- MgIn3(1 0 0) surface in I4/mmm, tetragonal, 6.9 Å slab: PBE+D3(BJ) (remark: doubtful: it includes the strain energy of another functional's geometry) surface formation energy 0.72 J/m^2
- TiO2(0 1 0) surface in Pnma, orthorhombic, 9.4 Å slab: RPBE (remark: doubtful: it includes the strain energy of another functional's geometry) surface formation energy 0.34 J/m^2; vs lab value: TiO2 (rutile, P42/mnm): mean surface energy 2.2 J/m² (calorimetry)
- Ge3STe2(0 1 0) surface in Cm, monoclinic, 8.1 Å slab: PBEsol surface formation energy 0.32 J/m^2
- Ru2GeSi(0 0 1) surface in P2_1, monoclinic, 14.5 Å slab: PET-OMat-S (machine-learned potential) surface formation energy 2.03 J/m^2
- In(0 0 1) surface in Im-3m, cubic, 9.3 Å slab: PBEsol surface formation energy 0.52 J/m^2; vs lab value: In (I4/mmm): mean surface energy 0.63 J/m² (generally measured just below the melting point)
- MnSe2(0 0 1) surface in Pa-3, cubic, 8.7 Å slab: MACE-MPA-0 (machine-learned potential) (remark: not the ground state) surface formation energy 0.34 J/m^2
- tetragonal WSi2(0 0 1) surface in I4/mmm, tetragonal, 7.8 Å slab: LDA (remark: doubtful: it includes the strain energy of another functional's geometry) surface formation energy 2.78 J/m^2
- 4H-Cu in P63/mmc, (10-10) surface, 8.9 Å film: EAM (force field) surface formation energy 1.58 J/m^2; vs lab value: Cu (Fm-3m): mean surface energy 1.67 J/m² (near melting point)
- gamma-CuTi-type ZrAg(0 0 1) surface, 6.5 Å slab: EAM (force field) surface formation energy 2.20 J/m^2
- ScRuGe(10-10) surface in P-62m, hexagonal, 17.8 Å slab: r2SCAN (remark: doubtful: it includes the strain energy of another functional's geometry) surface formation energy 2.06 J/m^2
- MgZn2S3(11-20) surface in P3m1, trigonal, 7.7 Å slab: PBEsol surface formation energy 0.54 J/m^2
- hcp Cd in P63/mmc, (0001) surface, 13.2 Å film: PBEsol surface formation energy 0.34 J/m^2; vs lab value: Cd (phase not stated): mean surface energy 0.675 J/m² (563 to 573 K)